Calculated properties

* FrKI2 [R-3m], -3% biaxial strain in the (0001) plane: r²SCAN static k value 5.1
* rhombohedral SnGeSb2S5 [R3m]: rVV10 minimum optical phonon frequency ω_min at the Γ point (imaginary modes negative) 28.48 1/cm
* D023 Pd3In, +2% biaxial strain parallel to (100): GGA-PBEsol minimum optical phonon frequency ω_min at the Γ point (imaginary modes negative) 89.73 1/cm
* orthorhombic Hf2Pd3Pt3 [Fmmm]: optB86b-vdW cell volume per atom 15.9 Å^3/atom
* Ta6NiPt3 [Amm2]: optB88-vdW average DOS within approximately ±0.2 eV of the Fermi level 0.777 states/eV per atom
* cubic MgYInCu [F-43m]: LAK formation energy -0.28 eV per atom
* rhombohedral Ti3Mo2 [R-3m], +1% biaxial strain parallel to (0001): GGA-PBEsol average DOS within approximately ±0.2 eV of the Fermi level 1.270 states/eV per atom, energy relative to the unstrained structure 2.776 meV per atom, average of the two in-plane principal stresses (tension taken as positive) 2.880 GPa
* orthorhombic Rh4GaAlSn2 [Pmmm]: GGA-PBEsol minimum optical phonon frequency ω_min at the Γ point (imaginary modes negative) 77.51 1/cm
* rhombohedral Tl2PbGeBr6 [R3]: GGA-PBEsol stiffness matrix element C13 19.81 GPa, stiffness matrix element C33 23.37 GPa, stiffness matrix element C44 10.40 GPa, Hill-averaged Poisson ratio 0.379, vL (polycrystal) 2.346 km s⁻¹, transverse acoustic velocity vT in polycrystalline form 1.035 km s⁻¹
* Zr3NiO [Cmcm], +2% biaxial strain in the (001) plane: DFT-LDA average DOS within approximately ±0.2 eV of the Fermi level 0.757 states/eV per atom
* triclinic RbSeO4 [P-1]: GGA-PBEsol minimum optical phonon frequency ω_min at the Γ point (imaginary modes negative) 38.89 1/cm
* Rh5Cd [P4/mmm], +1.2% uniaxial strain along [110]: GGA-PBEsol minimum optical phonon frequency ω_min at the Γ point (imaginary modes negative) 82.46 1/cm